Computed values

crystal; case; functional; remark; result
Ga vacancy near the interface of coherently strained Al0.5Ga0.5N on GaN(0001); 6.2 Å into the GaN from interface 1, the Ga face, (0001), of GaN against Al0.5Ga0.5N, at a site bonded to 4 N; TASK; "one site in one model; one charge is only metastable; the defect moves or rebonds away from this site; a broken-symmetry spin state; the same calculation in HSE06 missed its lab check"; (+2/+1) charge transition level above the VBM of GaN -0.31 eV
C on Ga's site with added H near the interface of Si3N4 on the polar faces of GaN; 5.7 Å into the GaN from interface 1, the Ga face, (0001), of GaN against Si3N4; HSE06; "one site in one model; the passivant doesn't stay bonded at the defect; this method missed its lab check"; (+2/0) charge transition level above the VBM of GaN 2.27 eV
V_N defect in the interface region of Al2O3 on GaN(0001); 0.9 Å into the GaN from interface 2, the N face, (000-1), of GaN against Al2O3; TASK; "one site in one model; a metastable level in HSE06; a lower state of another sort isn't counted; the same calculation in HSE06 missed its lab check"; (+3/+2) charge transition level above the VBM of GaN 0.35 eV
interstitial O near the interface of Al2SiO5 on GaN(0001); 0.0 Å into the amorphous Al2SiO5 from interface 2, the N face, (000-1), of GaN against Al2SiO5, bonded to 1 Al + 3 Ga at charge +2, bonded to 1 Ga + 2 Si at charge -2; HISS; "one site in one model; includes a wider rearrangement of the stack; the defect moves or rebonds away from this site; its depth differs with its charge; the same calculation in HSE06 missed its lab check"; (+2/0) charge transition level above the VBM of GaN 1.74 eV
N-on-O substitution near the SiO2/polar GaN interfaces; 1.3 Å into the amorphous SiO2 from interface 1, the Ga face, (0001), of GaN against SiO2, at a site bonded to 1 Ga + 1 Si; TASK; "one site in one model; the same calculation in HSE06 missed its lab check"; (0/-1) charge transition level above the VBM of GaN 1.33 eV